Calculations on Fr2K6Te3Se (Fmm2) with PBEsol yield a volume per atom of 46.4 Å³/atom.
Calculations on LaPtGa2Al (Imm2) with r2SCAN yield an a-axis length of 4.292 angstrom, a b-axis lattice constant of 4.362 angstrom, a lattice constant c of 10.71 angstrom, a ρ_calc of 8.290 g/cc and an average nearest-neighbor distance ⟨d_NN⟩ of 2.634 angstrom.
With AM05, we obtain for Ba2SrB2O6 (R-3m) a volume per atom of 14.9 Å³/atom.
Calculations on CuZnCl3 (Cmc21) with PET-MAD-S 1.6+D3(BJ) (machine-learned potential) yield a volume per atom of 21.4 Å³/atom.
With optB88-vdW, we obtain for Hf4RhZn (P4/mmm) (+1% (001) biaxial strain) a calculated band-gap energy of 0.00 eV.
Calculations on Zn2GaAl (C2/m) (under an applied pressure of 16 GPa) with PBEsol yield a volume per atom of 13.4 Å³/atom.
With r2SCAN, we obtain for La2CoSn (R3m) (+1.6% biaxial strain in the (11-20) plane) an a-axis length of 4.659 angstrom, a lattice constant c of 16.85 angstrom, a ρ_calc of 7.272 g/cc, an average nearest-neighbor distance ⟨d_NN⟩ of 2.881 angstrom, a minimum first-shell coordination distance d_min of La of 3.020 angstrom and a maximum distance from La to its first-shell neighbors of 3.825 angstrom.
Calculations on Cu5Au (P2/m) with PBEsol yield an electronic DOS in a window of about ±0.4 eV centered on the Fermi energy of 0.303 states/eV per atom.
Calculations on LiVTe2 (P63/mmc) (-1% biaxial strain in the (0001) plane) with MS2 yield an energy difference ΔE with respect to the unstrained lattice of 1.684 meV atom⁻¹ and an average in-plane stress (σ_xx + σ_yy)/2 (tensile > 0) of -1.204 GPa.
With SG4, we obtain for Ge2N2S (I4/mmm) a volume per atom of 15.7 Å³/atom.
Calculations on ZrAuZnSn (Pmmm) with PBEsol (remark: without LO-TO splitting) yield a top zone-centre optical mode of 221 cm-1.
Calculations on In2Ga3AsP4 (R3m) with r2SCAN yield a m_e* of 0.09 m_e.
With MS1, we obtain for β-Nb2C an electronic DOS in a window of about ±0.2 eV centered on the Fermi energy of 0.430 states/eV per atom and a ΔE (vs. P-3m1 phase) of -3.22 meV atom⁻¹.
With PBEsol, we obtain for Mg2AuN (R3m) an electronic DOS in a window of about ±0.2 eV centered on the Fermi energy of 0.152 states/eV per atom, a ⟨v_F⟩ of 6.917 10⁵ m/s, an isotropic shear modulus μ (Hill approximation) of 39.20 GPa, a polycrystalline Young's modulus (Hill) of 103.7 GPa, an elastic stiffness constant C11 of 162.2 GPa and an elastic stiffness constant C12 of 70.85 GPa.
Calculations on CMo2 (P-3m1) with r2SCAN+rVV10 yield a calculated band-gap energy of 0.00 eV. Experiment gives MoC0.5 (alloy, β, hexagonal, P63/mmc) a band gap of 0 eV (a metal, no gap).
With PBEsol, we obtain for HfSiGe2O8 (C2/m) a volume per atom of 9.7 Å³/atom.
With HSE06, we obtain for Sr2Ca2P2S (I4/mmm) a ρ_calc of 2.848 g/cc, an average nearest-neighbor distance ⟨d_NN⟩ of 2.777 angstrom, an a-axis length of 5.052 angstrom, a lattice constant c of 15.96 angstrom and a ⟨d⟩ from the P site to its 9 NNs of 3.414 angstrom.
Calculations on Sr2SiO4 (I4/mmm) with MACE-MPA-0 (machine-learned potential) yield a bulk modulus K of 129 GPa.
With HSE12s, we obtain for IrPdCuGa (F-43m) (under an applied pressure of 2.5 GPa) an electronic DOS in a window of about ±0.2 eV centered on the Fermi energy of 0.257 states/eV per atom and a ⟨v_F⟩ of 7.656 10⁵ m/s.
With r2SCAN+D3(BJ), we obtain for S (Cmcm) (at 2 GPa) a calculated band-gap energy of 1.10 eV. When S (Fddd) at ambient pressure is measured, the band gap is 2.65 eV (direct).
With PBEsol, we obtain for Sn2SiN4 (P2_1/m) an empirically predicted hardness H_V of 6.763 GPa, a v_L (polycrystal) of 6.328 km/s, a polycrystalline transverse sound velocity of 2.909 km/s and a Θ_D (elastic) of 401.0 K.
Calculations on Cd3PbTe4 (Pmm2) with LDA (remark: without LO-TO splitting) yield a top zone-centre optical mode of 157 cm-1.
With HISS+SOC, we obtain for WPtCu (P4/nmm) an electronic DOS in a window of about ±0.2 eV centered on the Fermi energy of 0.303 states/eV per atom.
Calculations on Rb2In2PbSn (P4mm) with HSE06 yield a formation energy from the elements of -0.23 eV/atom.
Calculations on CuPt4 (I4/m) (+0.8% (001) biaxial strain) with HSE06 yield an electronic DOS in a window of about ±0.2 eV centered on the Fermi energy of 0.616 states/eV per atom, an energy difference ΔE with respect to the unstrained lattice of 0.889 meV atom⁻¹ and an average in-plane stress (σ_xx + σ_yy)/2 (tensile > 0) of 1.361 GPa.
With HISS, we obtain for InGa3As2Sb2 (Amm2) a calculated band-gap energy of 0.38 eV.
With PBEsol, we obtain for CsCaCO3F (P-6m2) an elastic stiffness constant C33 of 87.04 GPa, an elastic stiffness constant C44 of 17.63 GPa, a polycrystalline Poisson's ratio ν (Hill average) of 0.329, a v_L (polycrystal) of 4.628 km/s, a polycrystalline transverse sound velocity of 2.338 km/s and a Θ_D (elastic) of 310.7 K.
Calculations on HfTiB4 (P6/mmm) with AM05 yield an electronic DOS in a window of about ±0.2 eV centered on the Fermi energy of 0.134 states/eV per atom.
With vdW-DF2, we obtain for Nb3VCN2 (Immm) a formation energy from the elements of -0.77 eV/atom.
Calculations on Na2CuAsTe4 (I-42m) with MACE-MPA-0 (machine-learned potential) yield a volume per atom of 34.2 Å³/atom.
With PBEsol, we obtain for CsO2F2 (C2/m) a ⟨d⟩ from the Cs site to its 6 NNs of 2.956 angstrom.
With HISS, we obtain for Ta5Co (C2/m) a calculated band-gap energy of 0.00 eV.